Calculated properties

When a neutral P atom interacting with a neutral Re atom in vacuum (lowest-lying state found, measured from the free-atom dissociation limit) is calculated with scalar-relativistic Hartree-Fock (remark: not checked against measurements), the interaction energy (0.6 Å apart) is 868.1 eV, the interaction energy (0.7 Å apart) is 515.3 eV and the interaction energy (0.8 Å apart) is 319.6 eV.

We ran scalar-relativistic Hartree-Fock on a neutral Ti atom interacting with a neutral Ta atom in vacuum (lowest-lying state found, measured from the free-atom dissociation limit) (remark: not checked against measurements; lacks spin-orbit coupling, which matters here) and found that its interaction energy (1.6 Å apart) is 9.408 eV, its interaction energy (1.8 Å apart) is 4.886 eV and its interaction energy (2 Å apart) is 2.852 eV.

When a neutral Pd atom interacting with a neutral Ta atom in vacuum (lowest-lying state found, measured from the free-atom dissociation limit) is calculated with scalar-relativistic ωB97M-V (remark: not checked against measurements), the interaction energy (0.9 Å apart) is 385.1 eV and the interaction energy (1 Å apart) is 231.5 eV.

We ran scalar-relativistic CCSD(T) on an isolated pair of neutral S and Kr atoms (lowest electronic state found, relative to the separate atoms) (remark: not checked against measurements) and found that its interaction energy (2.6 Å apart) is 0.614 eV, its interaction energy (2.8 Å apart) is 0.303 eV, its interaction energy (3 Å apart) is 0.140 eV and its interaction energy (3.25 Å apart) is 0.042 eV.